First-principles data

According to GGA-PBEsol, tetragonal Fe₇Ga [#139] (+3% biaxial strain in the (110) plane) has an electronic DOS in a window of about ±0.2 eV centered on the Fermi energy of 0.944 states/eV per atom, a spin polarisation in the vicinity of the Fermi level of -0.95 %, a maximum local spin moment of 2.365 μ_B, a strain energy of 12.35 meV per atom and an average in-plane stress (tensile positive) of 6.108 GPa.